Simulation summary

Task: estimate the ωB97M-V/SMD//B3LYP-D4 with no outer waters result for the [CrF5(OH)] species in an aqueous medium (geometry: octahedral, multiplicity: 1).
Answer: IAO partial charge of Cr 1.76 e, average IAO charge per F ligand -0.39 e, intrinsic atomic orbital (IAO) charge of the hydroxo ligand 0.17 e and most positive H atomic charge (IAO) 0.500 e

Task: estimate the ωB97M-V/SMD//B3LYP-D4 with no outer waters result for [Cr(C2H3N3)(H2O)5]3+ (solvent: water) (octahedral, quartet, ligand bound by 1 ring N, protonated at ring N; ligand, in any protonation state: 1,2,4-triazole).
Answer: IAO partial charge of Cr 1.59 e, intrinsic atomic orbital charge on the 1,2,4-triazole ligand 0.30 e, average H2O ligand charge (IAO) 0.22 e, most positive H atomic charge (IAO) 0.456 e and atomic spin population of chromium 2.96

Q: What does ωB97M-V/SMD//B3LYP-D4 with no outer waters give for aqueous-phase [CrCl4(H2O)2]− (octahedral quartet, three unpaired electrons)?
A: The IAO partial charge of Cr is 1.25 e, the average IAO charge per Cl ligand is -0.63 e, the average H2O ligand charge (IAO) is 0.14 e, the most positive H atomic charge (IAO) is 0.430 e and the atomic spin population of chromium is 2.98.

Task: estimate the ωB97M-V/SMD//B3LYP-D4 with no outer waters result for the aqueous [Cr(HO2)(OH)(H2O)4]⁺ ion (octahedral, quartet, ligand bound by 1 O, protonated at O; ligand, in any protonation state: peroxide).
Answer: IAO partial charge of Cr 1.51 e, IAO charge on the HO2 ligand -0.66 e, average H2O ligand charge (IAO) 0.17 e, intrinsic atomic orbital (IAO) charge of the hydroxo ligand -0.54 e, most positive H atomic charge (IAO) 0.445 e and atomic spin population of chromium 2.89

Q: What does ωB97M-V/SMD//B3LYP-D4 with no outer waters give for the aqueous [Cr(C3H2O4)(H2O)4]⁺ ion (octahedral, quartet, ligand bound by 2 carboxyl O; ligand, in any protonation state: malonate)?
A: The IAO partial charge of Cr is 1.56 e, the intrinsic atomic orbital charge on the malonate ligand is -1.32 e, the average H2O ligand charge (IAO) is 0.19 e, the most positive H atomic charge (IAO) is 0.449 e and the atomic spin population of chromium is 2.92.

Q: What does ωB97M-V/SMD//B3LYP-D4 with no outer waters give for the [CrO2Cl(OH)] species in an aqueous medium (singlet, tetrahedral structure)?
A: The IAO partial charge of Cr is 1.38 e, the q_IAO(Cl ligand) is -0.35 e, the mean intrinsic atomic orbital (IAO) charge per oxo group is -0.40 e, the intrinsic atomic orbital (IAO) charge of the hydroxo ligand is -0.22 e and the most positive H atomic charge (IAO) is 0.446 e.

Task: estimate the ωB97M-V/SMD//B3LYP-D4 with no outer waters result for [Cr(NH2OH)(H2O)5]3+ (solvent: water) (octahedral, quartet, ligand bound by 1 O on N, protonated at amine N; ligand, in any protonation state: hydroxylamine).
Answer: IAO partial charge of Cr 1.59 e, IAO charge on the NH2OH ligand 0.35 e, average H2O ligand charge (IAO) 0.21 e, most positive H atomic charge (IAO) 0.458 e and atomic spin population of chromium 2.92